First-principles data

## Cu4CdP10 (space group R3m)
r2SCAN meta-GGA results
density: 4.02 g/cm³
E_compound − E_competing phases: 51 meV/atom
crystal binding energy relative to isolated atoms: 3.49 eV per atom
DOS(EF): 0.17 per eV per atom

## Ba2AuInO4 (space group P4/mmm)
r2SCAN+rVV10 results
density: 7.42 g/cm³
E_compound − E_competing phases: 5 meV/atom
crystal binding energy relative to isolated atoms: 4.93 eV per atom

## Li3Nd3Te2O12 (space group Ia-3d)
DFT (PBEsol) results
density: 6.04 g/cm³
E_compound − E_competing phases: -42 meV/atom

## VAs (space group Fm-3m), spin polarization neglected
r2SCAN meta-GGA results
density: 6.64 g/cm³
crystal binding energy relative to isolated atoms: 3.95 eV per atom
DOS(EF): 1.373 per eV per atom
experimental value: VAs (Pnma): density 6.28 g/cm³

## Mo2Ga2C (space group P-3m1)
r2SCAN meta-GGA results
density: 8.00 g/cm³
crystal binding energy relative to isolated atoms: 4.90 eV per atom
DOS(EF): 0.74 per eV per atom

## SrPd2Zn2 (space group I4/mmm)
r2SCAN meta-GGA results
density: 7.28 g/cm³
E_compound − E_competing phases: 15 meV/atom
crystal binding energy relative to isolated atoms: 3.17 eV per atom
DOS(EF): 0.33 per eV per atom

## coesite (SiO2)
r2SCAN meta-GGA results
density: 2.90 g/cm³
E_compound − E_competing phases: 14 meV/atom
crystal binding energy relative to isolated atoms: 6.46 eV per atom
experimental value: density 2270 kg/m³ (α tridymite), cohesive energy 6.3685 eV per atom (coesite, 0 K)

## CuGeAsTe (space group R3m)
r2SCAN+rVV10 results
density: 5.81 g/cm³
E_compound − E_competing phases: 50 meV/atom
crystal binding energy relative to isolated atoms: 3.48 eV per atom
DOS(EF): 0.25 per eV per atom

## LaPtSn2 (space group Immm)
r2SCAN+rVV10 results
density: 9.64 g/cm³
E_compound − E_competing phases: -6 meV/atom
crystal binding energy relative to isolated atoms: 5.29 eV per atom
DOS(EF): 0.37 per eV per atom

## Ni2Te4I (space group C2)
r2SCAN+rVV10 results
density: 6.85 g/cm³
E_compound − E_competing phases: 57 meV/atom
crystal binding energy relative to isolated atoms: 3.22 eV per atom
DOS(EF): 0.25 per eV per atom

## monoclinic NbTe2
r2SCAN+rVV10 results
density: 7.23 g/cm³
E_compound − E_competing phases: -52 meV/atom
crystal binding energy relative to isolated atoms: 4.47 eV per atom
DOS(EF): 0.36 per eV per atom
experimental value: density 7.37 g/cm³ (monoclinic, distorted octahedral)

## Pd2B (space group P-3m1)
r2SCAN meta-GGA results
density: 9.68 g/cm³
crystal binding energy relative to isolated atoms: 4.98 eV per atom
DOS(EF): 0.296 per eV per atom
experimental value: Pd2B (orthorhombic, Pnnm): density 9.93 g/cm³ (theoretical density from lattice)

## AlSiO3 (space group P-31m)
r2SCAN+rVV10 results
density: 3.20 g/cm³
E_compound − E_competing phases: 88 meV/atom
crystal binding energy relative to isolated atoms: 6.40 eV per atom

## rutile GeO2 (space group P42/mnm)
r2SCAN+rVV10 results
density: 6.26 g/cm³
crystal binding energy relative to isolated atoms: 5.16 eV per atom
experimental value: density 6.239 g/cm³ (α, tetragonal, 293 K), cohesive energy 340.9 kcal/mol (rutile)

## Ni16Sn15SiO48 (space group R3)
r2SCAN+U results
density: 6.63 g/cm³
E_compound − E_competing phases: 65 meV/atom

## CaMgTi2O6 (space group R3)
r2SCAN meta-GGA results
density: 3.84 g/cm³
E_compound − E_competing phases: 33 meV/atom
crystal binding energy relative to isolated atoms: 6.33 eV per atom